Formula; Symmetry; System; Method; Remark; Result
reaction Ir(MeCp)(cod)(g) + 5 HCHO(g) → Ir(s) + 19/6 cyclo[C(CH2)CHCHCHCH](g) + 5 H2O(g); -; cod: 1,5-cyclooctadiene; CCSD(T) with measured sublimation enthalpies; -; heat of reaction at 298 K (ΔH) -1.33 eV
Ga-Zn-O in the amorphous phase (Ga:Zn at. ratio 1:5); -; "Ga atom (bonded to 4 O; 4.00 Å from the defect) at an O vacancy holding one H (charge +1; as H on metal; the missing O was bonded to 1 Ga and 2 Zn; nearest metals Ga at 1.9 Å, Zn at 2.0 Å, Zn at 2.6 Å, Zn at 2.8 Å and Zn at 2.9 Å)"; HSE06 on r2SCAN geometries; "such values missed their lab check; a learned potential made the glass; includes a lasting rearrangement of the glass"; ⁷¹Ga QCC (C_Q) -20.2 MHz
intermediate species in the vapor-phase ligand exchange of MoO₂Br₂ with AlI₃ producing MoO₂BrI and AlBrI₂; -; total spin 0, having both the existing and the new bonds; PW6B95-D3(BJ)//ωB97X-D3(BJ); not checked against measurements; enthalpy at 298 K with respect to the infinitely separated reactants -49.4 kJ mol⁻¹
methylated amorphous SiO₂ with 2.8 Si-CH₃/nm² and 1.4 OH/nm² (model of SiOCH); -; "reaction [C2H3O2]* + Ru(chd)(CO)3 → [C2H3O2]Ru(chd)(CO)2* + CO (Ru(chd)(CO)3 = tricarbonyl(1,3-cyclohexadiene)ruthenium) at a full inhibitor layer of acetic acid (bound by AcOH + OH* → C2H3O2* + H2O; 0.7 per nm²), surface cell area 1.45 nm², p = 10 Pa"; transition-state theory on r2SCAN+rVV10; "not checked against measurements; an unconfirmed saddle; one patch of a glass that a learned potential made; the slab may have a lower form; with estimated vibrations"; "common logarithm of the net per-site reaction rate in s⁻¹ at 150 °C, competition from other reactions ignored -17.5; common logarithm of the net per-site reaction rate in s⁻¹ at 250 °C, competition from other reactions ignored -14.2; common logarithm of the net per-site reaction rate in s⁻¹ at 350 °C, competition from other reactions ignored -12.0"
the aqueous reaction HF + SiH(OH)(SiH3)2 → SiF(OH)(SiH3)2 + H2; -; undissociated molecules at 1 mol/L in pure water, no explicit solvent; r2SCAN-D4/SMD//B3LYP-D4; "checked against only a few measurements; the continuum hydrates HF too weakly"; free energy of reaction ΔGr (T = 25 °C) -111.8 kJ mol⁻¹
In-Ga-Zn oxide (amorphous, 3:2:1 metal atomic ratio); -; O atom (bonded to 3 In and 1 Zn at 2.07 to 2.44 Å), undefected host, quenched structure no. 2; HSE06 on r2SCAN geometries; "such values missed their lab check; a learned potential made the glass"; C_Q(¹⁷O) 3.11 MHz
RuAl; Pm-3m; vacancy-mediated migration of Ag, substituting for Al, as a complex with a vacant Al site; optB86b-vdW on r2SCAN geometries; "not checked against measurements; a structure wasn't relaxed in its final electronic state; a lower, disordered structure isn't counted; the vacancy wasn't relaxed in its final electronic state"; solute–vacancy binding enthalpy at 0 K (positive when the pair is bound) 0.46 eV
rearranged form of amorphous InGaZnO4 with OH, after replacing 6.9 OH per nm² by F; -; removal of one surface atom as GaF3(g), 1.16 nm² cell; rev-vdW-DF2//r2SCAN+rVV10; "not checked against measurements; an upper bound; one patch of a glass that a learned potential made"; energy cost of removal at the easiest site found, with any ligands abstracted from the surface 5.33 eV
In-Zn-O in the amorphous phase (In:Zn at. ratio 1:1); -; "O atom (neighbours Zn at 1.94 Å (which has 3 O), Zn at 2.03 Å (4 O), Zn at 2.04 Å (4 O), In at 2.10 Å (5 O); 1.7 Å from the defect) at an O vacancy (charge +2; the missing O was bonded to 1 In and 3 Zn; nearest metals Zn at 2.0 Å, Zn at 2.2 Å, Zn at 2.5 Å, In at 2.6 Å and Zn at 3.4 Å)"; DFT-r2SCAN; "such values missed their lab check; a learned potential made the glass"; "C_Q(¹⁷O) -2.21 MHz; quadrupolar asymmetry parameter ηQ 0.66"
free-standing rutile (P42/mnm) GeO₂(101) slab with 5 cation layers; -; without adsorbed species; one-shot HSE06 on r2SCAN+rVV10 orbitals and geometries; "not checked against measurements; the k-mesh can miss a band edge"; depth of the bulk conduction band minimum below the mean vacuum level of the two faces 5.01 eV
CH3CH2NHCH3 adsorbed on Ni/Si-terminated NiSi(111); -; -; detailed balance with unit sticking on rev-vdW-DF2; this method missed its lab check on binding energies; "log10 of the desorption rate constant in s⁻¹ at 200 °C 1.6; log10 of the desorption rate constant in s⁻¹ at 300 °C 4.2; log10 of the desorption rate constant in s⁻¹ at 400 °C 6.1"
Cu; Fm-3m; F_Cu-N_i pair, supercell with 108 lattice sites; DFT-r2SCAN; -; F–N separation in the most stable configuration found 2.62 Å
bare Ru(0001); -; reaction HCOOH → O2CH* + H* (by O-H scission), 1.01 nm² cell; RPBE//r2SCAN+rVV10; r2SCAN+rVV10 missed its lab check on barriers; "transition-state energy relative to the adsorbed state 0.40 eV; transition-state energy relative to the separated reactants 0.24 eV"
LiPd; P-6m2; -; DFT-HSE06; not checked against measurements; "ballistic conductance per unit area across the (0001) plane 0.274 ×10¹⁵ S/m²; ballistic conductance per unit area across the (10-10) plane 0.682 ×10¹⁵ S/m²; ballistic conductance per unit area across the (11-20) plane 0.730 ×10¹⁵ S/m²; ballistic conductance per unit area across the (10-11) plane 0.618 ×10¹⁵ S/m²; direction-averaged specific Sharvin conductance 0.603 ×10¹⁵ S/m²"
wurtzite GaN alloyed with La at 33.3% of the cation sites; -; (0001) monodomain film, in-plane biaxial strain +2%, a single quasi-random Ga₃₂La₁₆N₄₈ configuration; DFT-PBEsol; "not checked against measurements; functionals disagree widely"; piezoelectric tensor element e33 1.71 C/m²
clean monoclinic ZrO₂(-111) surface after O-to-S exchange at 10.5 sites per nm²; -; reaction O(surface) + H2S(g) → S(surface) + H2O(g), 1.33 nm^2 surface supercell; rev-vdW-DF2//r2SCAN+rVV10; "not checked against measurements; a rebuilt layer, which a real surface needn't reach"; "mean differential reaction energy over the range from zero to this coverage 0.47 eV; incremental reaction energy, averaged from 6.8 per nm² up to this coverage 0.80 eV"
the gas-phase ion-pair formation e⁻ + Si(iPr)Cl2 → Si(iPr)Cl⁺ + Cl⁻ + e⁻; -; -; CCSD(T)//ωB97X-D3(BJ); not checked against measurements; thermochemical onset at 0 K 8.09 eV
Mg-Si co-doped wurtzite GaN with 8.33% Mg and 8.33% Si on the cation sites; -; (0001) film, biaxial strain ε = 0%, one quasi-random cation arrangement in a Ga₄₀Mg₄Si₄N₄₈ cell; r2SCAN+rVV10; -; "mean qB(Ga) 1.66 e; mean qB(Mg) 1.70 e; mean qB(Si) 3.13 e; mean qB(N) -1.79 e"
monolayer WSe₂ sandwiched between two MoSe₂ monolayers in the AbA BaB AbA configuration; -; stacking notation starts at the bottom, capitals mark anions, common in-plane lattice imposed on the layers; r2SCAN+rVV10; not checked against measurements; "interlayer gap d between layers 1 and 2 from the bottom, measured between facing atomic planes 3.260 Å; interlayer gap d between layers 2 and 3 from the bottom, measured between facing atomic planes 3.260 Å"
Ru₂Si; Pnma; Siᵢ center; DFT-PBEsol; "the same calculation in r2SCAN missed its lab check on diffusion in compounds; a lower path may exist"; activation energy for diffusion along c (formation + migration), stoichiometric crystal at 300 °C 4.03 eV
beta-Si₃N₄; P6₃/m; Re_{Si} center, net magnetization 2 μB (q = -5), 1 μB (q = -6); HISS; "an unsure charge correction; such values missed their lab check"; 0 K emission peak width (FWHM) for capture of a VBM hole by the -6 charge state 0.51 eV
substitutional nitrogen impurity (N_O) in an amorphous oxide of In and Zn in the atomic ratio 2:1; -; at the oxygen site whose three bonds to indium measured 2.09, 2.09 and 2.12 Å before defect formation; DD-PBE0; "a learned potential made the glass; not checked against measurements, and a related check on crystals missed; a single hole may be bound too weakly; one site in one model; includes a lasting rearrangement of the glass"; correlation energy U -0.22 eV
reaction in water with H₂O and Hf(OH)₃(OAl(OH)₂(H₂O)) as reactants and Al(OH)₃(H₂O) and Hf(OH)₄ as products; -; 1 mol dm⁻³ in pure water, undissociated forms, no explicit solvent; r2SCAN-D4/SMD//B3LYP-D4; checked against only a few measurements; free energy of reaction ΔGr (T = 25 °C) 16.1 kJ mol⁻¹
CHCOH(ads) on Ni(111); -; -; rev-vdW-DF2; this method missed its lab check on binding energies; "adsorption free energy in the harmonic approximation at 200 °C and 10 Pa -1.92 eV; adsorption free energy in the harmonic approximation at 300 °C and 10 Pa -1.65 eV; adsorption free energy in the harmonic approximation at 400 °C and 10 Pa -1.37 eV"
atomic H adsorbed on bare tetragonal W2N(001), of the β-Mo2N type; -; adsorbate surface density 0.68 × 10¹⁸ m⁻²; r2SCAN+rVV10; the surface is metastable, as it has a lower form; "net atoms-in-molecules (Bader) charge on the adsorbate -0.43 e; work function change upon adsorption 0.14 eV; absolute Hirshfeld spin moment of the adsorbate 0.00 Bohr magnetons"
V_Ge near the interface of a pseudomorphic Si₀.₇₅Ge₀.₂₅ epilayer on Si(001); -; 3.4 Å from interface 1 on the Si₀.₇₅Ge₀.₂₅ side, at a site with 2 Ge and 2 Si nearest neighbours; DFT-HSE06; "one site in one model; one charge is only metastable; this method missed its lab check"; "optical (vertical) defect level for charge +2 → +1, referenced to the valence band edge of Si₀.₇₅Ge₀.₂₅ -0.02 eV; reorganisation energy released in charge state +1 after vertical charge transition from +2 0.11 eV; optical (vertical) defect level for charge +1 → +2, referenced to the valence band edge of Si₀.₇₅Ge₀.₂₅ -0.26 eV; reorganisation energy released in charge state +2 after vertical charge transition from +1 0.13 eV; mass-weighted structural difference between the equilibrium geometries in charge states +2 and +1 4.4 amu^½ Å"
ZnF(ads) on W(110); -; -; rev-vdW-DF2; some starts fell apart, so it may be short-lived; "nearest-neighbour Zn_ads–W_surf distance 2.53 Å; nearest-neighbour F_ads–W_surf distance 2.07 Å; d_Zn–F of the adsorbed species 2.08 Å"
a-Al₂O₃ with an OH site density of 7.2 sites/nm²; -; "reaction C4H12NSi* + H2 → C4H13NSi + H* at a full inhibitor layer of bis(dimethylamino)dimethylsilane (bound by SiMe2(NMe2)2 + H* → SiC4H12N* + C2H7N; 1.8 per nm²), surface cell area 1.11 nm², p = 10 Pa"; transition-state theory on HSE06-D3(BJ)//r2SCAN+rVV10; "r2SCAN+rVV10 missed its lab check on layers' densities and losses; one patch of a glass that a learned potential made; the slab has a lower form; with estimated vibrations"; log10 of the first-order rate constant for reaction of the adsorbed species, in s⁻¹, at 250 °C -10.7
the reaction HCl* → Cl* + H* on Si-terminated tetragonal MoSi2(112); -; -; optB88-vdW//rev-vdW-DF2; not checked against measurements; ΔE of reaction with adsorbates at infinite separation -1.80 eV
non-crystalline Ga₂O₃; -; "O atom (neighbours Ga at 1.82 Å (which has 4 O), Ga at 1.89 Å (4 O), Ga at 2.11 Å (5 O); 2.31 Å from the defect) at an O vacancy (charge +2; the missing O was bonded to 4 Ga; nearest metals Ga at 2.1 Å, Ga at 2.2 Å, Ga at 2.3 Å, Ga at 2.4 Å and Ga at 3.3 Å), spectral broadening 1 eV, measured ZnO peak used as the energy calibration standard"; r2SCAN with half a core hole; "such values missed their lab check; a learned potential made the glass"; "onset energy of the oxygen K-edge NEXAFS spectrum at the 0.25 Mb level 532.54 eV; spectral centroid Ec of the oxygen K-edge absorption in the range 528 to 548 eV 538.92 eV; O K-edge XANES peak energy (peak 1 of 2) 534.9 eV; absorption peak position E_peak at the O K edge (peak 2 of 2) 538.4 eV"
gas-phase reaction CH2C(NH2)NH2 → CH2C(NH)NH2 + H; -; -; PBE0-D3(BJ); -; "ΔrH(298 K) 347.9 kJ mol⁻¹; reaction entropy at 298 K and 1 bar 125 J/(mol K)"
sigma-3 [1-10] tilt boundary joining the (11-1) plane of one bcc Mo grain to the (-1-15) plane of the other; -; -; PBEsol + Landauer transport; the same calculation in r2SCAN missed its lab check; "RA 0.736 fΩ m²; mean electron reflection probability for incidence from the (11-1) grain 47.8 %; mean electron reflection probability for incidence from the (-1-15) grain 48.6 %; Landauer conductance per unit area 0.6544 ×10¹⁵ S/m²"